* Sr-Ca-Pt-Sn compound Sr₂CaPt₄Sn₃ (P4̄m2): r2SCAN reflectance (450 nm) 36 %, reflectance (550 nm) 55 %, reflectance (633 nm) 52 %, reflectance (650 nm) 50 %
* Y2Ru2Si2C (C2/m): r2SCAN reflectance (450 nm) 43 %, reflectance (550 nm) 46 %, reflectance (633 nm) 44 %, reflectance (650 nm) 44 %
* copper sulfide CuS₂ (Pnnm): r2SCAN reflectance (450 nm) 20 %, reflectance (550 nm) 7 %, reflectance (633 nm) 42 %, reflectance (650 nm) 48 %
* Ca-Au-Pb compound Ca₂Au₂Pb (P4/mbm): r2SCAN reflectance (450 nm) 55 %, reflectance (550 nm) 57 %, reflectance (633 nm) 69 %, reflectance (650 nm) 70 %
* lanthanum nickel copper phosphide La₂Ni₄CuP₃ (P4̄m2): r2SCAN reflectance (450 nm) 43 %, reflectance (550 nm) 44 %, reflectance (633 nm) 47 %, reflectance (650 nm) 47 %
* Sc-Hf-Ag compound Sc₂Hf₂Ag (I4/mmm): r2SCAN reflectance (450 nm) 43 %, reflectance (550 nm) 55 %, reflectance (633 nm) 60 %, reflectance (650 nm) 60 %
* Mg3Ir2Al (Fd-3m): r2SCAN reflectance (450 nm) 53 %, reflectance (550 nm) 53 %, reflectance (633 nm) 54 %, reflectance (650 nm) 54 %
* Zr8C3ON4 (R-3m): r2SCAN reflectance (450 nm) 18 %, reflectance (550 nm) 59 %, reflectance (633 nm) 74 %, reflectance (650 nm) 75 %
* Pu-Pd compound PuPd (Pnma): r2SCAN reflectance (450 nm) 47 %, reflectance (550 nm) 53 %, reflectance (633 nm) 54 %, reflectance (650 nm) 55 %
* Ca-Mg-Pt compound Ca₂MgPt₂ (C2/c): r2SCAN reflectance (450 nm) 42 %, reflectance (550 nm) 54 %, reflectance (633 nm) 55 %, reflectance (650 nm) 55 %
* Pd-Cu-Bi compound Pd₅Cu₂Bi (I4/mmm): r2SCAN reflectance (450 nm) 59 %, reflectance (550 nm) 63 %, reflectance (633 nm) 64 %, reflectance (650 nm) 64 %
* La2Pt6GaB (I4mm): r2SCAN reflectance (450 nm) 53 %, reflectance (550 nm) 54 %, reflectance (633 nm) 60 %, reflectance (650 nm) 63 %
* D019 YAl₃ (P6₃/mmc): r2SCAN reflectance (450 nm) 63 %, reflectance (550 nm) 60 %, reflectance (633 nm) 57 %, reflectance (650 nm) 57 %
* strontium nickel gold arsenide Sr₂NiAuAs₂ (P6̄m2): r2SCAN reflectance (450 nm) 33 %, reflectance (550 nm) 37 %, reflectance (633 nm) 31 %, reflectance (650 nm) 31 %
* Y-Cu-Ga compound YCuGa₃ (I4̄m2): r2SCAN reflectance (450 nm) 52 %, reflectance (550 nm) 52 %, reflectance (633 nm) 54 %, reflectance (650 nm) 55 %
* La-Cu-Al compound LaCu₃Al₂ (Cmcm): r2SCAN reflectance (450 nm) 55 %, reflectance (550 nm) 54 %, reflectance (633 nm) 52 %, reflectance (650 nm) 52 %
* Sr-Ni-Pd-Ga compound SrNiPdGa (R3m): r2SCAN reflectance (450 nm) 51 %, reflectance (550 nm) 53 %, reflectance (633 nm) 56 %, reflectance (650 nm) 56 %
* Hf2Pd3Au (P4mm): r2SCAN reflectance (450 nm) 42 %, reflectance (550 nm) 35 %, reflectance (633 nm) 33 %, reflectance (650 nm) 33 %
* barium copper arsenide BaCu₂As₂ (I4/mmm): r2SCAN reflectance (450 nm) 29 %, reflectance (550 nm) 32 %, reflectance (633 nm) 34 %, reflectance (650 nm) 34 %
* Y-Ni-In compound Y₃Ni₄In₂ (C2/m): r2SCAN reflectance (450 nm) 51 %, reflectance (550 nm) 54 %, reflectance (633 nm) 55 %, reflectance (650 nm) 55 %
* Pd2RhSn (I-4m2): r2SCAN reflectance (450 nm) 52 %, reflectance (550 nm) 57 %, reflectance (633 nm) 57 %, reflectance (650 nm) 57 %
* YNi3Si2 (P63/mmc): r2SCAN reflectance (450 nm) 40 %, reflectance (550 nm) 48 %, reflectance (633 nm) 54 %, reflectance (650 nm) 56 %
* niobium copper phosphide NbCuP₂ (Pnma): r2SCAN reflectance (450 nm) 49 %, reflectance (550 nm) 50 %, reflectance (633 nm) 51 %, reflectance (650 nm) 51 %
* Sc-Cu-Al compound Sc₂CuAl (Amm2): r2SCAN reflectance (450 nm) 39 %, reflectance (550 nm) 50 %, reflectance (633 nm) 58 %, reflectance (650 nm) 59 %
* Y-Co-In compound Y₄CoIn₃ (P4/mmm): r2SCAN reflectance (450 nm) 56 %, reflectance (550 nm) 50 %, reflectance (633 nm) 51 %, reflectance (650 nm) 52 %
* La-Ni-Ir compound La₃Ni₂Ir₇ (R3̄m): r2SCAN reflectance (450 nm) 58 %, reflectance (550 nm) 64 %, reflectance (633 nm) 67 %, reflectance (650 nm) 67 %
* Pd-Pt-Ga compound Pd₅PtGa₂ (Pbam): r2SCAN reflectance (450 nm) 62 %, reflectance (550 nm) 65 %, reflectance (633 nm) 62 %, reflectance (650 nm) 62 %
* CaY3Au4 (R-3m): r2SCAN reflectance (450 nm) 28 %, reflectance (550 nm) 38 %, reflectance (633 nm) 58 %, reflectance (650 nm) 62 %
* lanthanum palladium gallium silicide LaPd₂GaSi (P4/nmm): r2SCAN reflectance (450 nm) 45 %, reflectance (550 nm) 54 %, reflectance (633 nm) 56 %, reflectance (650 nm) 56 %
* SrMg2RhZn (P4/mmm): r2SCAN reflectance (450 nm) 39 %, reflectance (550 nm) 42 %, reflectance (633 nm) 39 %, reflectance (650 nm) 39 %
* Hf-Co-Pd-Al compound Hf₃CoPd₂Al₃ (P6̄2m): r2SCAN reflectance (450 nm) 49 %, reflectance (550 nm) 60 %, reflectance (633 nm) 56 %, reflectance (650 nm) 55 %
* MgRhAg2 (P4/mmm): r2SCAN reflectance (450 nm) 55 %, reflectance (550 nm) 53 %, reflectance (633 nm) 57 %, reflectance (650 nm) 57 %